We ran rev-vdW-DF2//r²SCAN+rVV10 on the etch step (*N)(*O)2Si(NH2) + HF(g) → (*O)2SiF(NH2) + *NH (HF breaking the Si-N back bond) on a-Si2N2O (1.7 NH2 nm⁻², 3.4 OH nm⁻², 3.4 NH nm⁻²) (attack on the 1.72 Å bond of the Si with pre-reaction bonds to O (1.63, 1.64 Å) and N (1.71, 1.72 Å), in a cell of 1.18 nm²) (remark: r2SCAN+rVV10 missed its lab check on barriers; a lower path may exist; its edge-sharing tetrahedra may be unusually reactive; one patch of a glass that a learned potential made; one site of one small amorphous model; the surface is metastable, as it has a lower form) and found that its intrinsic activation barrier (referenced to the adsorbed reactants) is 1.35 eV, its transition-state energy relative to the separated reactants is 0.41 eV and its backward activation energy E_a,b is 0.91 eV.
We ran rev-vdW-DF2//r²SCAN+rVV10 on the reaction H2(g) + CH3* → H* + CH4(g) (exchange with a surface group; the molecule's H atom bonds to the surface group's C atom, and the rest of the molecule stays on the surface) at a surface In atom at the trench's edge on otherwise clean (001) surface of InAs in the β2(2×4) structure (H adsorbed on a neighbouring As atom, 2.96 nm² slab cell) (remark: not checked against measurements) and found that its transition-state energy relative to the adsorbed state is 1.37 eV, its transition-state energy relative to the separated reactants is 1.30 eV, its backward barrier from the adsorbed products is 1.43 eV and its overall kinetic barrier for reaction and desorption (largest cumulative climb between any state and a later one) is 1.37 eV.
When the ligand transfer F* + BFCl2 → Cl* + BF2Cl, which hands Cl to a top Li atom (originally bonded to 5 F) on (100) facet of LiF (surface unit cell of 1.18 nm²) is calculated with rev-vdW-DF2//r²SCAN+rVV10 (remark: r2SCAN+rVV10 missed its lab check on barriers; a higher saddle may lie on the way; a lower path may exist; the saddle covers only a later part of the step), the ΔE‡ relative to the adsorbed state is 0.52 eV and the transition-state energy relative to the separated reactants is -0.21 eV.
When the reaction O-H* + AlMe2Cl → O-AlMe2* + HCl (first ligand exchange) on (0001) surface of α-Al2O3, hydroxylated with 15.3 bridging OH per nm² (1.37 nm² surface cell) is calculated with HSE06-D3(BJ)//r²SCAN+rVV10 (remark: r2SCAN+rVV10 missed its lab check on barriers; a lower path may exist; the saddle may be that of another motion), the transition-state energy above the adsorbed reactants is 1.33 eV, the transition-state energy relative to the separated reactants is -0.78 eV, the backward activation energy from the adsorbed product complex is 0.26 eV and the overall kinetic barrier (largest E_later − E_earlier over all pairs of states, counting desorption) is 1.67 eV.
We ran HSE06-D3(BJ)//r²SCAN+rVV10 on the ligand transfer F* + HCOOH → HCOO* + HF, which hands HCOO to a top Ga atom (originally bonded to 5 F) on GaF3(01-12) at its fivefold site (2.01 nm² cell) (remark: r2SCAN+rVV10 missed its lab check on barriers; a lower path may exist) and found that its ΔE‡ relative to the adsorbed state is 1.36 eV, its transition-state energy relative to the separated reactants is -0.42 eV, its backward barrier from the adsorbed product state is 1.88 eV and its overall barrier height with desorption, max(E_j − E_i) for state j after state i is 1.36 eV.
We ran HSE06-D3(BJ)//r²SCAN+rVV10 with a ωB97M-V cluster correction on the reaction O-H* + BF3 → O-BF2* + HF (first ligand exchange) on OH-terminated α-cristobalite SiO2(101) with 4.9 OH nm⁻² as single silanols (1.63 nm² surface cell) (remark: r2SCAN+rVV10 missed its lab check on barriers) and found that its transition-state energy above the adsorbed reactants is 0.71 eV, its transition-state energy relative to the separated reactants is 0.03 eV, its backward activation energy from the adsorbed product complex is 0.62 eV and its overall kinetic barrier (largest E_later − E_earlier over all pairs of states, counting desorption) is 0.71 eV.
We ran RPBE//r²SCAN+rVV10 on the etch step SF6(g) → 4 F (each on 1 Si) + SF2 (on 1 C) (SF6 breaking its S-F bond) on bare (11-20)-oriented 4H-SiC (surface unit cell of 1.07 nm²) (remark: not checked against measurements; a spin crossing wasn't calculated) and found that its ΔE‡ relative to the adsorbed state is 0.24 eV, its transition-state energy relative to the separated reactants is 0.44 eV and its overall activation barrier (maximum energy increase from any state to a subsequent one) is 0.44 eV.
When the ligand transfer F* + Ga(NMe2)3 → NMe2* + GaF(NMe2)2, which hands NMe2 to a top La atom (originally bonded to 9 F) on (0001) facet of LaF3 (surface unit cell of 1.33 nm²) is calculated with rev-vdW-DF2//r²SCAN+rVV10 (remark: r2SCAN+rVV10 missed its lab check on barriers; a higher saddle may lie on the way; a lower path may exist), the ΔE‡ relative to the adsorbed state is 1.58 eV, the transition-state energy relative to the separated reactants is 0.13 eV, the backward barrier from the adsorbed product state is 0.18 eV and the overall barrier height with desorption, max(E_j − E_i) for state j after state i is 2.61 eV.
When the etch step (*Ge)GeH2F → *GeH + GeHF(g) (GeHF leaving) on H-covered Ge(111) with one adatom bound to each topmost Ge (1.25 nm² supercell) is calculated with HSE06-D3(BJ)//r²SCAN+rVV10 with a ωB97M-V cluster correction (remark: r2SCAN+rVV10 missed its lab check on barriers), the reaction barrier is 1.78 eV and the overall barrier height (greatest energy of any state above any preceding one, desorption steps included) is 1.78 eV.
When the reaction CH3* → CH2* + H* (decomposition of an adsorbed fragment; the group's H moves to a surface P atom that is three or more bonds from its site, and its C atom bonds to a surface Ga atom that is two bonds from its site) at two bonded surface atoms (Ga-CH3 and P-H) on GaP(110), otherwise clean (1.25 nm² surface cell) is calculated with r²SCAN+rVV10 (remark: this method missed its lab check on barriers), the E_a is 3.03 eV and the barrier ΔE‡ to the back reaction is 0.84 eV.
We ran HSE06-D3(BJ)//r²SCAN+rVV10 on the reaction N-Zr(C5H5)(NH2)2* + NH3 → N-Zr(NH2)3* + CpH (co-reactant's ligand exchange; following N-H* + ZrCp(NMe2)3 → N-Zr(C5H5)(NMe2)2* + HNMe2 and then N-Zr(C5H5)(NMe2)2* + NH3 → N-Zr(C5H5)(NH2)(NMe2)* + HNMe2 and then N-Zr(C5H5)(NH2)(NMe2)* + NH3 → N-Zr(C5H5)(NH2)2* + HNMe2; the grafted Zr is bonded to one NH of the surface) on β-Si3N4(0001) with 6.0 NH2 and 6.0 NH per nm² (1.50 nm² cell) (remark: r2SCAN+rVV10 missed its lab check on barriers; a higher saddle may lie on the way) and found that its transition-state energy above the adsorbed reactants is 2.07 eV, its transition-state energy relative to the separated reactants is 1.40 eV and its backward activation energy from the adsorbed product complex is 0.56 eV.
We ran HSE06-D3(BJ)//r²SCAN+rVV10 on the ligand transfer O* + SO2Cl2 → O-SO2Cl* + Cl*, which hands Cl to a top Sc atom (originally bonded to 5 O) on clean Sc2O3(111) slab with the bixbyite structure (surface unit cell of 1.67 nm²) (remark: not checked against measurements; the ligand ends on another atom) and found that its ΔE‡ relative to the adsorbed state is 0.56 eV, its transition-state energy relative to the separated reactants is -0.48 eV, its activation barrier in the reverse direction is 3.06 eV and its overall activation barrier (maximum energy increase from any state to a subsequent one) is 0.56 eV.
We ran r²SCAN+rVV10 on the etch step (*Si)(*SiH)2SiBr + Br(g) → (*SiH)2SiBr2 + *Si• (Br• breaking the Si-Si back bond) on Si(110) with every top Si atom bearing a single H (surface unit cell of 1.25 nm²) (remark: this method missed its lab check on barriers; a barrierless path may exist; a lower path may exist; semilocal DFT tends to lower or remove radicals' barriers; the etchant has already bound at the start; the saddle may be that of another motion) and found that its activation barrier from an intermediate is 0.38 eV.
We ran RPBE//r²SCAN+rVV10 on the ligand transfer F* + In(CH3)3 → CH3* + InF(CH3)2, which hands CH3 to a top Zr atom (originally bonded to 5 F and 3 O) on ZrO2(-111) (monoclinic, fluorinated surface, 18.0 F/nm²) (surface unit cell of 1.33 nm²) (remark: r2SCAN+rVV10 missed its lab check on barriers; a lower path may exist; the starting site has a lower form; the surface is metastable, as it has a lower form) and found that its ΔE‡ relative to the adsorbed state is 0.68 eV, its transition-state energy relative to the separated reactants is 0.99 eV and its backward barrier from the adsorbed product state is 0.27 eV.
We ran rev-vdW-DF2//r²SCAN+rVV10 on the reaction Ga(C2H5)3(g) → Ga(C2H5)2* + C2H5* (dissociative adsorption; Ga(C2H5)2 goes to the As atom and C2H5 to the Al atom) at two bonded surface atoms (bare Al and bare As) on clean (110) surface of AlAs (surface cell area 1.36 nm²) (remark: r2SCAN+rVV10 missed its lab check on barriers; a lower path may exist) and found that its transition-state energy relative to the adsorbed state is 0.21 eV, its transition-state energy relative to the separated reactants is -1.13 eV, its ΔE‡_rev is 0.57 eV and its effective energy barrier (largest climb from any state to any later state on the path) is 0.21 eV.
When the reaction CH3* + H* → CH4(g) (recombinative desorption) at two bonded surface atoms (Ga-CH3 and N-H) on otherwise bare GaAs(110) (surface cell area 1.35 nm²) is calculated with rev-vdW-DF2//r²SCAN+rVV10 (remark: r2SCAN+rVV10 missed its lab check on barriers), the activation energy E_a is 1.97 eV and the backward barrier from the adsorbed products is 1.37 eV.
When the reaction Se-Se + H2O → Se-OH + H-Se of one molecule with one Se-Se bond in As2Se3 glass (via the lowest-energy TS located among the bonds studied) is calculated with rev-vdW-DF2 on r²SCAN+rVV10 geometries (remark: barely checked against measurements; a learned potential made the glass; probably about 0.2 eV too low, to judge by coupled cluster on molecules), the activation barrier ΔE‡ referenced to the molecule's most stable precursor state at the bond is 1.33 eV.
When the reaction GaCl3(g) + H* → GaCl2* + HCl(g) (exchange with a surface group; the molecule's Cl atom bonds to the surface group's H atom, and the rest of the molecule stays on the surface) at a surface N atom on hydrogen-covered InN(000-1) (θ_H = 0.75 ML, cell area 1.30 nm²) is calculated with rev-vdW-DF2//r²SCAN+rVV10 (remark: not checked against measurements; the saddle may be that of another motion), the transition-state energy relative to the adsorbed state is 2.74 eV, the transition-state energy relative to the separated reactants is -0.38 eV, the reverse barrier from an intermediate is 0.25 eV and the overall kinetic barrier for reaction and desorption (largest cumulative climb between any state and a later one) is 2.95 eV.
We ran rev-vdW-DF2//r²SCAN+rVV10 on the reaction N-AlCl2* + NH3 + NH3 → N-AlCl(NH2)* + NH3·HCl (co-reactant's ligand exchange; following N-H* + AlCl3 → N-AlCl2* + HCl; the grafted Al is bonded to one N and two NH2 of the surface) on AlN(10-10), with one NH2 on each top Al and one H on each top N (0.93 nm² cell) (remark: r2SCAN+rVV10 missed its lab check on barriers) and found that its transition-state energy above the adsorbed reactants is 0.82 eV, its transition-state energy relative to the separated reactants is -0.04 eV and its reverse barrier from an intermediate is 0.79 eV.
When the ligand transfer F* + SOCl2 → Cl* + SOFCl, which hands Cl to a top In atom (originally bonded to 3 O and 3 F) on fluorinated bixbyite In2O3(111), with 3.4 F per nm² (1.78 nm² cell) is calculated with HSE06-D3(BJ)//r²SCAN+rVV10 (remark: r2SCAN+rVV10 missed its lab check on barriers; a higher saddle may lie on the way; the barrier may be largely the molecule's release from another site; the reagent may bind far more strongly at the surface's O), the ΔE‡ relative to the adsorbed state is 1.34 eV.
We ran RPBE//r²SCAN+rVV10 on the reaction BCl3 → BCl2* + Cl* (dissociative adsorption) on bare wurtzite ZnO(10-10) (1.34 nm² surface cell) (remark: r2SCAN+rVV10 missed its lab check on barriers) and found that its transition-state energy above the adsorbed reactants is 0.02 eV, its transition-state energy relative to the separated reactants is -1.21 eV and its barrier ΔE‡ to the back reaction is 0.53 eV.
When the reaction N-H* + SiH3(NiPr2) → N-SiH3* + HNiPr2 (first ligand exchange) on aminated monoclinic HfO2(001), with 3.8 bridging NH2 and 3.8 bridging OH per nm² (1.06 nm² cell) is calculated with HSE06-D3(BJ)//r²SCAN+rVV10 (remark: r2SCAN+rVV10 missed its lab check on barriers), the transition-state energy above the adsorbed reactants is 0.91 eV, the transition-state energy relative to the separated reactants is 0.01 eV and the backward activation energy from the adsorbed product complex is 0.55 eV.
When the etch step (*Ge)2(*SiH)Ge• + CH2F2(g) → (*Ge)2(*SiH)GeF + CH2F(g) (the dangling bond taking F from CH2F2) on dimerized Si0.5Ge0.5(100)-(2×1) with all dimer atoms singly capped by hydrogen (1.22 nm² supercell) is calculated with r²SCAN+rVV10 (remark: this method missed its lab check on barriers; one random arrangement of the alloy; semilocal DFT tends to lower or remove radicals' barriers), the intrinsic activation barrier (referenced to the adsorbed reactants) is 1.22 eV, the transition-state energy relative to the separated reactants is 1.00 eV, the backward barrier from the surface-bound products is 0.97 eV and the overall barrier height (greatest energy of any state above any preceding one, desorption steps included) is 1.22 eV.
We ran rev-vdW-DF2//r²SCAN+rVV10 on the reaction SiH3Cl(g) → SiH2Cl* + H* (dissociative adsorption; SiH2Cl goes to the Sn atom and H to the Ge atom) at neighbouring atoms of two dimers in one row (bare Ge and bare Sn) on clean Ge(001)-2×1 (2.56 nm² cell) (remark: r2SCAN+rVV10 missed its lab check on barriers) and found that its transition-state energy relative to the adsorbed state is 0.66 eV, its transition-state energy relative to the separated reactants is 0.33 eV, its ΔE‡_rev is 0.98 eV and its effective energy barrier (largest climb from any state to any later state on the path) is 0.66 eV.
We ran rev-vdW-DF2 on r²SCAN+rVV10 geometries on the reaction Sn-O + CH3OH → Sn-OCH3 + H-O of one molecule with one Sn-O bond in SnO2 glass (one bond selected for low E_TS, r = 1.92 Å, CN(attacked Sn) = 6 O, CN(leaving O) = 2 Sn, θ(Sn–O–Sn) = 140°) (remark: barely checked against measurements; a learned potential made the glass; other bonds change too; probably about 0.2 eV too low, to judge by coupled cluster on molecules; the search is unsure in glasses with a metal; includes the molecule's move from another atom, where it may react more easily; the attacked bond doesn't fully break) and found that its activation barrier ΔE‡ referenced to the molecule's most stable precursor state at the bond is 0.45 eV.
When the etch step NF3(g) → F (on 1 Ga) + NF2 (on 1 As) (NF3 breaking its N-F bond) on bare GaAs(110) slab (1.35 nm² supercell) is calculated with r²SCAN+rVV10 (remark: not checked against measurements), the intrinsic activation barrier (referenced to the adsorbed reactants) is 0.12 eV, the transition-state energy relative to the separated reactants is -0.12 eV, the backward activation energy E_a,b is 1.99 eV and the overall reaction barrier, taken as the greatest climb from any state to one after it is 0.12 eV.
We ran r²SCAN+rVV10 on the reaction Ti-O + H2 → Ti-H + H-O of one molecule with one Ti-O bond in amorphous SrTiO3 (at the bond with the lowest transition state found) (remark: barely checked against measurements; a learned potential made the glass; probably about 0.2 eV too low, to judge by coupled cluster on molecules; the search is unsure in glasses with a metal; reducing the cations instead may be far more favourable; the attacked bond doesn't fully break; includes the molecule's move from another atom, where it may react more easily) and found that its activation barrier ΔE‡ referenced to the molecule's most stable precursor state at the bond is 0.43 eV.
When the reaction Zn-O + NH3 → Zn-NH2 + H-O of one molecule with one Zn-O bond in amorphous InGaZnO4 (at one 1.97 Å bond picked for a low transition state, with the attacked Zn bonded to 5 O, and the leaving O to 2 Zn, 1 Ga and 1 In at angles of 91°, 104° and 148° to the bond) is calculated with r²SCAN+rVV10 (remark: barely checked against measurements; a learned potential made the glass; other bonds change too; probably about 0.2 eV too low, to judge by coupled cluster on molecules; the search is unsure in glasses with a metal; includes the molecule's move from another atom, where it may react more easily; the attacked bond doesn't fully break; a higher saddle may lie on the way), the activation barrier ΔE‡ referenced to the molecule's most stable precursor state at the bond is 0.65 eV.
When the reaction Y-O + NH3 → Y-NH2 + H-O of one molecule with one Y-O bond in Y2O3 glass (for one 2.16 Å bond chosen as representative, with 6 O around the Y under attack and 4 Y around the leaving O, at 87°, 100° and 105° to the bond) is calculated with r²SCAN+rVV10 (remark: barely checked against measurements; a learned potential made the glass; other bonds change too; probably about 0.2 eV too low, to judge by coupled cluster on molecules; the search is unsure in glasses with a metal; next to no barrier is left with zero-point energy; the attacked bond doesn't fully break), the activation barrier ΔE‡ referenced to the molecule's most stable precursor state at the bond is 0.05 eV.
We ran RPBE//r²SCAN+rVV10 on the ligand transfer F* + BCl3 → Cl* + BFCl2, which hands Cl to a top Al atom (originally bonded to 6 F) on six-coordinate site of α-AlF3(01-12) (surface unit cell of 1.92 nm²) (remark: r2SCAN+rVV10 missed its lab check on barriers; a lower path may exist) and found that its ΔE‡ relative to the adsorbed state is 0.78 eV, its transition-state energy relative to the separated reactants is 0.95 eV and its backward barrier from the adsorbed product state is 0.72 eV.
We ran r²SCAN+rVV10 on the etch step O2(g) → O (on 1 Mo and 1 S) + O (on 3 Mo) (O2 breaking its O-O bond) on 1L MoS2 with a top-layer S vacancy concentration of 1/16 (1.40 nm² supercell) (remark: not checked against measurements; a lower path may exist; a spin crossing wasn't calculated) and found that its intrinsic activation barrier (referenced to the adsorbed reactants) is 1.05 eV, its transition-state energy relative to the separated reactants is -1.18 eV and its backward activation energy E_a,b is 2.72 eV.
When the reaction SiH2Cl* → SiH2* + Cl* (further dissociation; following SiH2Cl2 → SiH2Cl* + Cl*; the grafted Si is bonded to three Ta of the surface) on unpassivated Ta(110) surface (surface cell area 1.23 nm²) is calculated with RPBE//r²SCAN+rVV10 (remark: not checked against measurements; its electronic state is in doubt), the activation energy E_a is 0.51 eV.